First-principles data

formula	symmetry	observed	method	remark	formation energy per atom [eV per atom]
PtTl4	Im-3m	-	revTPSS	doubtful: it includes the strain energy of another functional's geometry	0.2
orthorhombic Al2TaTi	Pmmm	-	DFT (PBEsol)	-	-0.3
trigonal VO2	P-3m1	VO2 (P21/c): formation enthalpy -713 kJ/mol (298 K)	PBE+D3(BJ)	-	-2.1
AuLi2AsS4	P-42m	-	WC	-	-0.5
tetragonal BiIn2Se4	P4/nnc	-	DFT-LDA	-	-0.4
monoclinic MoReTe4	Pm	-	SevenNet-l3i5 (machine-learned potential)	doubtful: it includes the strain energy of another functional's geometry	-0.2
cubic ZrN	-	formation enthalpy -365.5 kJ/mol (298 K)	PBE+SOC	doubtful: it includes the strain energy of another functional's geometry	-1.8
monoclinic VTaO5	Pm	-	DFT (PBE)	-	-2.5
cubic W3Mo5	Im-3m	-	DFT (PBE)	-	0.0
orthorhombic WZrFe2O8	Amm2	-	r2SCAN meta-GGA	not the ground state; doubtful: it includes the strain energy of another functional's geometry	-2.2
tetragonal BeCd2SSe2	I-4m2	-	DFT-LDA	doubtful: it includes the strain energy of another functional's geometry	-0.6
cubic Co2NiSi	Fm-3m	-	DFT-LDA	doubtful: it includes the strain energy of another functional's geometry	-0.4
orthorhombic NiYC2	Amm2	-	RPBE	doubtful: it includes the strain energy of another functional's geometry	-0.4
rhombohedral AlGa2ScS6	R3	-	PET-MAD-S 1.6 (machine-learned potential)	-	-1.1
Pd4GeSi	C2/m	-	DFT (PBE)	-	-0.5
cubic GaCu2Ag	F-43m	-	DFT (PBE)	-	0.0
orthorhombic GaIn3As3Sb	Amm2	-	DFT (PBEsol)	-	-0.1
LiSbTe2	R3m	-	PET-OMat-S (machine-learned potential)	-	-0.3
Y3Sc2N5	R-3m	-	PET-OMAD-S+D3(BJ) (machine-learned potential)	-	-2.1
trigonal Pb2SbBr	P3m1	-	DFT (PBEsol)	-	-0.3
monoclinic Ti2ZrHfO8	P2	-	DFT (PBEsol)	-	-3.3
rhombohedral NiGaO3	R-3	-	DFT (PBE)	not the ground state; doubtful: it includes the strain energy of another functional's geometry	-1.2
ScHf2Nb	Pmm2	-	MACE-MPA-0 (machine-learned potential)	-	0.1
orthorhombic VFeKO4	Cmcm	-	PBE+U	-	-2.1